molybdenum at the coincidence-lattice interface of copper (111) with the nitrogen-terminated (0001) face of WC-type TaN, one impurity atom per 0.66 nm², near-coincidence match of 4:3 surface cells, in-plane rotation 30°, misfit accommodated by straining TaN -0.6% and -0.6% by r2SCAN meta-GGA (remark: this method missed its lab check; an idealized interface, with no sites tried inside the TaN; the two sides sheared, so it depends on the coverage; the fracture surfaces are metastable) -> Rice-Wang change in cleavage work per impurity atom (negative when embrittling), impurity left on the Cu side of the cleaved interface 2.20 eV, areal change in interface separation energy caused by the solute, solute left on the Cu surface 0.53 J m⁻²
H occupying an interstitial site at the coincidence-site-lattice (CSL) interface of tetragonal MoSi2(110) and WC-structured TaN(0001) with N termination, one impurity atom per 0.71 nm², near-coincidence match of 4:9 surface cells, in-plane rotation 0.1°, misfit accommodated by straining TaN 2.8% and 2.5% by GGA-PBEsol (remark: the same calculation in r2SCAN missed its lab check; an idealized interface, with no sites tried inside the TaN; the fracture surfaces are metastable) -> Rice-Wang change in work of separation per solute atom, solute on the MoSi2 fracture surface (negative if embrittling) -0.47 eV
hydrogen at the [1-10] tilt Σ11 (113) symmetric coincidence-site-lattice grain boundary in FCC Au, 1 solute atom per 0.71 nm² by RPBE (remark: only its sign in r2SCAN was checked against measurements) -> change in Griffith work of interfacial separation per solute atom (Rice-Wang, negative if embrittling), solute kept at the site where cleavage finds it -0.42 eV
interfacial B in the coincidence cell of Cu(111) on Ta-terminated trigonal Ta2N(0001), one impurity atom per 0.72 nm², near-coincidence match of 13:9 surface cells, in-plane rotation 13.9°, misfit accommodated by straining Ta2N -1.2% and -1.2% by GGA-PBEsol (remark: the same calculation in r2SCAN missed its lab check; an idealized interface, with no sites tried inside the Ta2N; the conductor would break within itself first) -> Rice-Wang change in work of separation per solute atom, solute on the Ta2N fracture surface (negative if embrittling) 0.26 eV
Zn at the coincidence boundary between Ru (0001) and WC-prototype TaN (0001) terminated by Ta, one impurity atom per 1.01 nm², near-coincidence match of 16:13 surface cells, in-plane rotation 13.9°, misfit accommodated by straining TaN 2.2% and 2.2% by r2SCAN meta-GGA (remark: this method missed its lab check; an idealized interface, with no sites tried inside the TaN; the host has moments that may be an artifact; the conductor would break within itself first) -> Rice-Wang change in cleavage work per impurity atom (negative when embrittling), impurity left on the Ru side of the cleaved interface -0.71 eV, areal change in interface separation energy caused by the solute, solute left on the Ru surface -0.11 J m⁻²
Cu-site Zr at the symmetric tilt grain boundary with (112) boundary plane and [1-10] tilt axis in θ-CuAl2, 1 solute atom per 0.83 nm² by RPBE (remark: not checked against measurements; may depend strongly on the coverage; the fracture surfaces are metastable) -> change in Griffith work of interfacial separation per solute atom (Rice-Wang, negative if embrittling), solute kept at the site where cleavage finds it 0.34 eV
Y at the Cu(111)/α-Al2O3(0001) coincidence interface with Al-terminated α-Al2O3, one impurity atom per 0.72 nm², near-coincidence match of 13:4 surface cells, in-plane rotation 13.9°, misfit accommodated by straining Al2O3 -4.2% and -4.2% by r2SCAN meta-GGA (remark: this method missed its lab check; an idealized interface, with no sites tried inside the Al2O3; the cell's two interfaces act on each other across the thin layer; a lower, rearranged form isn't counted; the fracture surfaces are metastable) -> Rice-Wang change in cleavage work per impurity atom (negative when embrittling), impurity left on the Cu side of the cleaved interface 1.20 eV, areal change in interface separation energy caused by the solute, solute left on the Cu surface 0.27 J m⁻²
cobalt at the coincidence-lattice interface of rhodium (111) with the nitrogen-terminated (0001) face of WC-type TaN, one impurity atom per 1.00 nm², near-coincidence match of 16:13 surface cells, in-plane rotation 13.9°, misfit accommodated by straining TaN 1.5% and 1.5% by GGA-PBEsol (remark: the same calculation in r2SCAN missed its lab check; an idealized interface, with no sites tried inside the TaN; the fracture surfaces are metastable) -> Rice-Wang change in work of separation per solute atom, solute on the TaN fracture surface (negative if embrittling) 0.14 eV
Ag at the coincidence interface of Ru(0001) with Si-terminated 3C-SiC(111), one solute atom per 0.76 nm², matched at 4:3 surface cells, rotated by 30°, SiC strained by 1.4% and 1.4% by RPBE (remark: the same calculation in r2SCAN missed its lab check; an idealized interface, with no sites tried inside the SiC; includes a transfer of charge that parted faces wouldn't have) -> Rice-Wang change in work of separation per solute atom, solute on the SiC fracture surface (negative if embrittling) -1.25 eV
Mo_Al at the Σ11 (113)[1-10] symmetric tilt boundary in L1_2-ordered Al3Sc, 1 solute atom per 1.11 nm² by GGA-PBEsol (remark: not checked against measurements) -> change in Griffith work of interfacial separation per solute atom (Rice-Wang, negative if embrittling), solute kept at the site where cleavage finds it 0.90 eV
fluorine segregated at the Cu(111)∥C-terminated 3C-SiC(-1-1-1) coincidence interface, one impurity atom per 0.72 nm², near-coincidence match of 13:9 surface cells, in-plane rotation 13.9°, misfit accommodated by straining SiC -1.4% and -1.4% by GGA-PBEsol (remark: the same calculation in r2SCAN missed its lab check; an idealized interface, with no sites tried inside the SiC; includes a transfer of charge that parted faces wouldn't have) -> Rice-Wang change in work of separation per solute atom, solute on the SiC fracture surface (negative if embrittling) -2.47 eV
Ru substituting for Co at the coincidence interface of Si-terminated CoSi2(111) with Ru(0001), solute coverage 1 atom per 0.86 nm², 7:13 coincidence cell, 5.2° rotation, Ru strained 2% and 2% by GGA-PBEsol (remark: the same calculation in r2SCAN missed its lab check; an idealized interface, with no sites tried inside the Ru; the conductor would break within itself first) -> Rice-Wang change in work of separation per solute atom, solute on the CoSi2 fracture surface (negative if embrittling) 0.91 eV
hafnium at the [1-10] tilt Σ11 (113) symmetric coincidence-site-lattice grain boundary in FCC Cu, 1 solute atom per 0.85 nm² by r2SCAN meta-GGA (remark: only its sign was checked against measurements) -> change in Griffith work of interfacial separation per solute atom (Rice-Wang, negative if embrittling), solute at the energetically preferred site on either fracture surface 0.07 eV, areal change in separation energy caused by the solute, for the most favorable site on either fracture surface 0.01 J m⁻²
silicon solute at the Σ5 (310)[001] coincidence-site-lattice symmetric tilt boundary in bcc tantalum, 1 solute atom per 1.04 nm² by r2SCAN meta-GGA (remark: only its sign was checked against measurements; the host has moments that may be an artifact; the cut leaves faces that lie above the crystal's plain ones) -> change in Griffith work of interfacial separation per solute atom (Rice-Wang, negative if embrittling), solute at the energetically preferred site on either fracture surface -0.72 eV, areal change in separation energy caused by the solute, for the most favorable site on either fracture surface -0.11 J m⁻²
Pt at the coincidence interface of Cu(111) with Ti-terminated TiN(111), one solute atom per 0.66 nm², matched at 4:3 surface cells, rotated by 30°, TiN strained by -2.4% and -2.4% by r2SCAN meta-GGA (remark: this method missed its lab check; an idealized interface, with no sites tried inside the TiN; the conductor would break within itself first) -> Rice-Wang change in work of separation per solute atom, solute on the TiN fracture surface (negative if embrittling) -0.01 eV, change in interfacial work of separation ΔW_sep per area, solute on the TiN side after fracture 0.00 J m⁻²
interstitial F at the Σ11 (113)[1-10] symmetric tilt grain boundary in fluorite CoSi2, one solute atom per 0.94 nm² by r2SCAN meta-GGA (remark: not checked against measurements; it's nearly two separate defects in one place; on the faces it's nearly two separate defects; the host has moments that may be an artifact; the fracture surfaces are metastable) -> change in Griffith work of interfacial separation per solute atom (Rice-Wang, negative if embrittling), solute at the energetically preferred site on either fracture surface -1.89 eV, areal change in separation energy caused by the solute, for the most favorable site on either fracture surface -0.32 J m⁻², free-surface segregation energy from its most stable form, which pushes one Co off its site into an interstice, in bulk CoSi2 (negative if bound) (solute at its most stable site on either fracture surface) -3.65 eV
Sn at the Σ13 (31-40)[0001] symmetric tilt grain boundary in hcp Ru, one solute atom per 0.83 nm² by r2SCAN meta-GGA (remark: only its sign was checked against measurements; the host has moments that may be an artifact) -> change in Griffith work of interfacial separation per solute atom (Rice-Wang, negative if embrittling), solute kept at the site where cleavage finds it -1.33 eV, Δ(2γ_int), solute left at its as-cleaved site -0.26 J m⁻²
Mo at the coincidence interface of Ir(111) with O-terminated α-quartz SiO2(0001), one solute atom per 0.83 nm², matched at 13:4 surface cells, rotated by 13.9°, SiO2 strained by -0.4% and -0.4% by r2SCAN meta-GGA (remark: this method missed its lab check; an idealized interface, with no sites tried inside the SiO2; the partner has distorted; the fracture surfaces are metastable; the bare oxygen-rich face may have a lower form) -> Rice-Wang change in cleavage work per impurity atom (negative when embrittling), impurity left on the Ir side of the cleaved interface 0.81 eV, areal change in interface separation energy caused by the solute, solute left on the Ir surface 0.16 J m⁻²
Mn substituting for Cu at the coincidence interface of Al-terminated θ-CuAl2(001) with N-terminated WC-type TaN(0001), one solute atom per 1.08 nm², matched at 3:15 surface cells, rotated by 15°, TaN strained by 0.1% and -3.7% by RPBE (remark: the same calculation in r2SCAN missed its lab check; an idealized interface, with no sites tried inside the TaN; the fracture surfaces are metastable; the conductor would break within itself first) -> Rice-Wang change in work of separation per solute atom, solute on the CuAl2 fracture surface (negative if embrittling) -0.05 eV
Mn replacing Mo at the (103)[010] STGB in C11b MoSi2, 1 solute atom per 0.99 nm² by r2SCAN meta-GGA (remark: not checked against measurements) -> change in Griffith work of interfacial separation per solute atom (Rice-Wang, negative if embrittling), solute at the energetically preferred site on either fracture surface -1.11 eV, areal change in separation energy caused by the solute, for the most favorable site on either fracture surface -0.18 J m⁻², free-surface segregation energy ΔE_seg^FS in MoSi2, relative to the solute on a substitutional bulk site, for the most stable site on either fracture surface (negative = segregation favored) -1.37 eV
Ga at the Σ11 (332)[1-10] symmetric tilt grain boundary in bcc Mo, one solute atom per 0.93 nm² by RPBE (remark: only its sign in r2SCAN was checked against measurements) -> change in Griffith work of interfacial separation per solute atom (Rice-Wang, negative if embrittling), solute at the energetically preferred site on either fracture surface -1.00 eV
Si substituting for Sc at the coincidence interface of Al3Sc(111) with Si-terminated 3C-SiC(111), one impurity atom per 1.16 nm², near-coincidence match of 4:13 surface cells, in-plane rotation 13.9°, misfit accommodated by straining SiC 4.1% and 4.1% by RPBE (remark: the same calculation in r2SCAN missed its lab check; an idealized interface, with no sites tried inside the SiC; the conductor would break within itself first) -> Rice-Wang change in work of separation per solute atom, solute on the Al3Sc fracture surface (negative if embrittling) 0.72 eV
N-site O at the (10-12) twin boundary in TaN (WC structure type), 1 solute atom per 0.69 nm² by GGA-PBEsol (remark: not checked against measurements) -> change in Griffith work of interfacial separation per solute atom (Rice-Wang, negative if embrittling), solute at the energetically preferred site on either fracture surface -1.37 eV
Si-site Mn at the (101) twin boundary in NiSi (MnP structure type), 1 solute atom per 1.01 nm² by r2SCAN meta-GGA (remark: not checked against measurements; the fracture surfaces are metastable) -> change in Griffith work of interfacial separation per solute atom (Rice-Wang, negative if embrittling), solute at the energetically preferred site on either fracture surface 0.04 eV, areal change in separation energy caused by the solute, for the most favorable site on either fracture surface 0.01 J m⁻², free-surface segregation energy ΔE_seg^FS in NiSi, relative to the solute on a substitutional bulk site, for the most stable site on either fracture surface (negative = segregation favored) -0.33 eV